Calculated properties

Calculations on a Zn atom (bonded to 4 O; 2.94 Å from the defect) at an O vacancy holding one H (charge +1; as H on metal; the missing O was bonded to 1 In, 1 Ga and 1 Zn; nearest metals Ga at 2.0 Å, Zn at 2.0 Å, In at 2.5 Å, Zn at 3.2 Å and In at 3.4 Å) in InGaZnO₄ (amorphous) with LAK on r²SCAN geometries (remark: such values missed their lab check; a learned potential made the glass; the sign means little, as η is near 1) yield a ⁶⁷Zn C_Q of -20.2 MHz. Calculations on the aqueous cleavage of the Ge-F bond of Ge(OH)3-F by H2O2 (keeping its O-O bond) (3 further explicit waters, etchant at 1 mol/L, associative path) with PBE0-D3(BJ)/SMD//B3LYP-D4 (remark: this method missed its lab check) yield a Δ‡G at 25 °C (greatest increase from the reactants or any preceding local minimum) of 50.3 kJ/mol and a log10 of the Eyring rate constant per bond (s⁻¹) at 25 °C and 1 M etchant of 4.0. With r²SCAN on r²SCAN+rVV10 geometries, we obtain for an F atom (bonded to C; F-C 1.30 Å) of intact adsorbed hexafluorobutadiene on clean C54 TiSi₂(001) surface (coverage 0.64 per nm²) (remark: the thin slab distorts; the surface is metastable, as it has a lower form; at best metastable, as a reacted form is lower) a Bader effective charge of fluorine in the ground state of -0.64 e. Calculations on substitutional Cl at the O site in a-InGaZnO with In:Ga:Zn = 2:1:2 (at an O site originally bonded to Ga at 1.94 Å, Zn at 1.98 Å, Zn at 1.99 Å, In at 2.22 Å) with DD-PBE0 (remark: a learned potential made the glass; not checked against measurements; one site in one model; includes a lasting rearrangement of the glass) yield a trap depth E_c − E_t (+/−) of -0.52 eV. With PBEsol ΔSCF on r²SCAN geometries, we obtain for the N-vacancy pair (N_O–V_O) in ordered Hf₀.₅Zr₀.₅O₂ [Pc, No. 7] (polar orthorhombic phase, Hf and Zr in alternate (001) planes, charge +3, on the O site with 2 Hf at 2.04 to 2.14 Å and 1 Zr at 2.17 Å and the O site with 2 Zr at 2.03 to 2.16 Å and 1 Hf at 2.13 Å, atom: O with 1 N at 1.51 Å, 1 Hf at 2.15 Å and 2 Zr at 2.18 to 2.23 Å, 1.5 Å from the defect) (remark: such values missed their lab check) an O 1s core-level shift relative to the same site in the perfect crystal of 2.66 eV and a ΔE_B(O 1s) relative to the perfect-crystal O site average of 2.44 eV. With HSE, we obtain for interstitial C near the interface of SiO₂ on the polar faces of 4H-SiC (6.1 Å into the 4H-SiC from interface 2, the C face, (000-1), of 4H-SiC against SiO2, bonded to 1 C + 2 Si at charge +2, bonded to 4 Si at charge -2) (remark: one site in one model; this method missed its lab check; includes rebonding) an ε_vert(+1 → 0) − E_VBM of 4H-SiC of 2.11 eV, an E_rel (q: +1 → 0, after the vertical transition) of 0.59 eV, an ε_vert(0 → +1) − E_VBM of 4H-SiC of 1.06 eV, an E_rel (q: 0 → +1, after the vertical transition) of 0.47 eV and a configuration coordinate displacement ΔQ for the +1/0 transition of 5.7 amu^½ Å. Calculations on an O atom (neighbours Ga at 1.91 Å (which has 3 O), Ga at 2.00 Å (5 O), Zn at 2.05 Å (4 O), Zn at 2.17 Å (4 O); 3.16 Å from the defect) at an O vacancy (charge +1; the missing O was bonded to 1 In, 1 Ga and 2 Zn; nearest metals Ga at 1.6 Å, Zn at 1.9 Å, Zn at 2.3 Å, In at 2.7 Å and Ga at 3.5 Å) in a-In–Ga–Zn–O with cation ratio In:Ga:Zn = 1:3:2 with LAK on r²SCAN geometries (remark: a learned potential made the glass; this form is never the stable one in HSE06) yield a s-channel spin population in the atom's projector augmented-wave sphere of 0.005 electrons and a p component of the local spin magnetization in the PAW sphere of 0.054 electrons. Calculations on a vacant O site near the interface of SiO₂ on the (001) surface of Si₀.₇₅Ge₀.₂₅ strained to Si (0.9 Å into the Si0.75Ge0.25 from interface 1, total charge 0, reaction: Si-Si + H2O → Si-OH + H-Si) with HISS (remark: one path at one site in one model; not checked against measurements) yield a forward activation energy of 1.03 eV, a reverse reaction barrier of 1.80 eV and a reaction energy of -0.77 eV. Calculations on CuAu3 [Pm-3m] (r2SCAN structure) with HSE06 + Boltzmann transport with a constant mean free path (remark: the same calculation in r2SCAN missed its lab check) yield an apparent carrier concentration from the magnitude of the mean Hall coefficient at 295 K of 8.24 ×10²² cm⁻³ and a μ_H/λ at 295 K (mean free path λ in nm) of 0.702 cm2/V·s. With r²SCAN, we obtain for a S-for-O substitution in monoclinic zirconium(IV) oxide [P2₁/c, No. 14] (charge 0, on the O site with 3 Zr at 2.05 to 2.16 Å) a Q_O (Bader, single atom at r = 3.9 Å from the defect centre) of -1.35 e, a Q_O (Bader, single atom at r = 4.0 Å from the defect centre) of -1.35 e and a Q_O (Bader, single atom at r = 4.3 Å from the defect centre) of -1.34 e. With r²SCAN+rVV10+SOC, we obtain for a vacancy of Hf beside a vacancy of S in free-standing monolayer 1T-HfS2 (remark: such values missed their lab check) a trap level E_t − E_v (2+/0) of 0.11 eV, a trap depth E_c − E_t (2+/0) of 1.45 eV, an absolute (+2/0) transition level (vacuum level = 0) of -6.53 eV, a trap level E_t − E_v (0/2−) of 1.17 eV, a trap depth E_c − E_t (0/2−) of 0.40 eV and an absolute (0/-2) transition level (vacuum level = 0) of -5.48 eV. Calculations on the close-packed ledge of type A, with a fourfold microfacet, on (111)-oriented surfaces of copper [Fm-3m, No. 225] (unreconstructed, one layer high, from the vicinal (335) surface with terraces 8.0 Å wide, for the Cu atom with 7 neighbours within 3.03 Å) with GGA-PBEsol yield an outward displacement from the bulk position normal to the vicinal surface of -0.12 Å, an average bond length change relative to bulk of -1.9 % and an occupied d-band center relative to the Fermi level of -2.42 eV. With LAK ΔSCF on r²SCAN geometries, we obtain for a Ga atom (neighbours O at 1.81, 1.82, 1.85 and 1.91 Å; nearest metal In at 3.05 Å; 3.91 Å from the defect) at interstitial H (charge +1; as a hydroxyl; nearest metals In at 2.8 Å, Ga at 2.9 Å, In at 2.9 Å, In at 3.1 Å and In at 3.1 Å) in a-InGaO (In:Ga = 3:1) (remark: not checked against measurements; a learned potential made the glass; includes a lasting rearrangement of the glass; without the cell's charged background, about 0.2 eV higher per unit of positive charge) a Ga 2p binding energy relative to the average for gallium in the defect-free film of 0.20 eV. With B3LYP-D4/C-PCM, we obtain for TS2 for cleavage of the Si–N bond of Si(OH)₃–NHSiF₃ (silicon nitride cluster model) by aqueous HF (3 further explicit waters, etchant at 1 mol/L, associative path; at this point: H transfer) a Si–N_LG distance (LG: leaving group) of 1.924 Å and a magnitude of the unstable-mode frequency of 609 cm⁻¹. Calculations on O₃ on hydroxyl-covered β-Ga₂O₃(010), terminal OH density 5.8 nm⁻², bridging OH density 5.8 nm⁻² (coverage 0.73 per nm², intact) with r²SCAN+rVV10 yield a d_min(O_ads-Ga_surf) of 2.27 Å and a largest adsorption-induced change in O-O bond length of 0.043 Å. Calculations on an O atom (bonded to 3 Ga at 1.80 to 1.93 Å) in a-InGaO (In:Ga = 1:5) (defect-free, quenched sample 1) with HSE06 on r²SCAN geometries (remark: such values missed their lab check; a learned potential made the glass; the sign means little, as η is near 1) yield a ¹⁷O quadrupolar coupling constant C_Q of -5.38 MHz. Calculations on the reaction Al(Me-amd)Cl* → Al(Me-amd)* + Cl* on Al/Sc-terminated Al3Sc(111) (Me-amd: N,N'-dimethylacetamidinate) with optB88-vdW//rev-vdW-DF2 (remark: this method puts whole depositions too far uphill) yield an energy of reaction with all species adsorbed separately of 0.23 eV. With GGA-PBEsol, we obtain for the (11-20)-plane 180° domain wall of wz-BeO (the armchair inversion boundary, at -4% biaxial strain across the polar axis) (remark: not checked against measurements) a wall energy of 309.8 mJ/m², a Peierls energy barrier for one-step translation of the whole domain wall of 374.6 mJ/m² and a polarization change from one side of the DW to the other of 275.1 μC/cm2. Calculations on one triplet O2 molecule in amorphous silicon oxycarbide with 9% C and no H (modelled as Si42C10O64) (at one cell's bottleneck, in a ring of 9 Si and 9 O atoms, centred 2.45 Å from the nearest atom of the undisturbed glass, closest contact O to O 2.53 Å, at the transition state) with r²SCAN+rVV10 (remark: the glass is a bond-switching model; the search can miss sites where the gas takes an electron or reacts) yield a QTAIM charge of the molecule of -0.02 e, a molecular spin population as a fraction of that of the isolated molecule of 0.99, a molecular bond length of 1.223 Å, a maximum displacement d_max of any glass atom of 0.18 Å and a glass deformation energy E_def of 0.08 eV. Calculations on Cl on Si's site in diamond cubic Si [Fd-3m] (charge +1, no free-carrier scattering, 1e20 defects/cm³) with r²SCAN + T-matrix and Boltzmann transport (remark: this method missed its lab check on dopants that give free carriers; rough, as its electronic state depends on the k-points; rough, as an atom is too loosely held to be harmonic; its structure depends on the supercell's size) yield a suppression of the phonon thermal conductivity at 300 K of 65 % and a 1/κ_defective − 1/κ_pristine at 300 K of 11 m K/kW. Calculations on the reaction HfCl4 → HfCl3* + Cl* at a full inhibitor layer of acetic acid (bound by AcOH + OH* → C2H3O2* + H2O; 3.8 per nm²), less one molecule per cell, on non-crystalline RuO₂ skin on Ru(0001) carrying 3.8 OH groups per nm² (native oxide of ruthenium, modelled) (1.57 nm² cell, gas at 10 Pa) with transition-state theory on rev-vdW-DF2//r²SCAN+rVV10 (remark: not checked against measurements; its electronic state is in doubt; one patch of a glass that a learned potential made; the product can fall back, so it assumes a further step that takes 1 s; the reference layer relaxed to a lower form; with estimated vibrations) yield a log10 of the net turnover frequency in s⁻¹ at 150 °C, neglecting competing reactions of -4.9, a log10 of the net turnover frequency in s⁻¹ at 250 °C, neglecting competing reactions of -5.5 and a log10 of the net turnover frequency in s⁻¹ at 350 °C, neglecting competing reactions of -7.0. Calculations on gaseous Te(SiH3)2 (name: bis(silyl)tellurium) with binary-encounter-Bethe (BEB) theory on Hartree-Fock orbitals with an ωB97M-V threshold (remark: not checked against measurements) yield an electron-impact total ionization cross section (TICS) at 10 eV of 0.507 Å², an electron-impact total ionization cross section (TICS) at 12 eV of 1.54 Å², an electron-impact total ionization cross section (TICS) at 15 eV of 3.69 Å², an electron-impact total ionization cross section (TICS) at 20 eV of 7.28 Å², an electron-impact total ionization cross section (TICS) at 30 eV of 11.7 Å² and an electron-impact total ionization cross section (TICS) at 50 eV of 14.1 Å². With RPBE, we obtain for pseudomorphic Co on Pt(110) (remark: the same calculation in r2SCAN+rVV10 missed its lab check on wetting; two layers have merged into one denser, buckled layer; a layer relaxed to another structure in this method) an energy per atom to add ML 3, referenced to strain-free bulk metal of -0.34 eV. Calculations on isolated Ti atom on defective free-standing ML 1T-ZrS₂ (one V_S, upper S sublayer) (where it lands from above) with r²SCAN+rVV10 (remark: this method missed its lab check) yield an atom height above the monolayer mid-plane of 2.20 Å. With CCSD(T)//ωB97X-D3(BJ), we obtain for the gas-phase dissociative electron attachment e⁻ + AlMe2(SiMe3) → AlMe2 + SiMe3⁻ (remark: not checked against measurements) a thermodynamic threshold (T = 0 K) of 2.08 eV. With ωB97M(2)//PBE0-D3(BJ), we obtain for the gas-phase reaction CI4 → CI3 + I a bond strength as the dissociation enthalpy at T = 298 K of 162.1 kJ/mol. Calculations on the dissociation of adsorbed Al(C₂H₅)₃F into adsorbed Al(C₂H₅)₂F and C₂H₅ on the Al-terminated Al₃Ta(110) surface with rev-vdW-DF2 (remark: this method puts whole depositions too far uphill) yield an energy of reaction with all species adsorbed separately of -0.45 eV. Calculations on W/graphene (single adatom) with r²SCAN+rVV10 (remark: functionals disagree on its spin) yield a d_min(adatom–C) at the lowest-energy adsorption site of 2.41 Å, a Δz from the clean surface's topmost atom, at the most stable binding site of 2.38 Å, a Bader charge q in the most favorable site of 0.36 e and a magnitude of the Hirshfeld atomic spin population N↑ − N↓ of the adatom at the minimum-energy site of 5.06 μ_B. Calculations on an O atom (neighbours Zn at 1.88 Å (which has 4 O), Zn at 2.04 Å (4 O), In at 2.24 Å (6 O), In at 2.25 Å (5 O); 2.37 Å from the defect) at interstitial H (charge 0; as H on metal; nearest metals Zn at 1.8 Å, Zn at 2.0 Å, In at 2.3 Å, In at 3.0 Å and Zn at 3.1 Å) in amorphous In-Zn oxide (In:Zn = 1:3) with LAK on r²SCAN geometries (remark: a learned potential made the glass; the structure isn't a minimum in HSE06; this form is never the stable one in HSE06) yield a s-channel spin population in the atom's projector augmented-wave sphere of 0.004 electrons and a p component of the local spin magnetization in the PAW sphere of 0.072 electrons. With GGA-PBEsol, we obtain for polar orthorhombic HfO₂ (space group 29) with a cation-site Ce fraction of 6.25% ((111) film at +2% biaxial strain, one quasi-random Hf30Ce2O64 cell, uniform polarization reversal with the polar and spacer layers swapping roles) (remark: the same calculation in r2SCAN+rVV10 missed its lab check; another path to the same state is lower; real films switch at far lower fields) a forward-switching intrinsic E_c, from the steepest gradient of the energy–polarization path of 14.3 MV/cm and a backward intrinsic coercive field (maximum-slope estimate from the switching path) of 14.2 MV/cm. With ωB97M-V//ωB97X-D3(BJ), we obtain for gaseous SnH(vinyl) (name: hydrido(vinyl)tin) a proportion of Sn 5p character in the vertically ionised molecular orbital of 49 %, a proportion of Sn 5s character in the vertically ionised molecular orbital of 22 %, a proportion of H 1s character in the vertically ionised molecular orbital of 13 %, a proportion of C 2p character in the vertically ionised molecular orbital of 12 % and an rms radius of the orbital vacated by ionization without geometry relaxation of 1.9 Å. Calculations on the gas-phase reaction Co(acac)2 → Co(CH3C(O)CHCO)(acac) + CH3 (acac: acetylacetonate) with a collision-limit estimate on PBE0-D3(BJ) with Lindemann falloff (remark: not checked against measurements; a ground state's spin is unsure) yield a common logarithm of an upper bound to k in s⁻¹ at 300 °C, N₂ bath gas at 100 Pa of -11.9.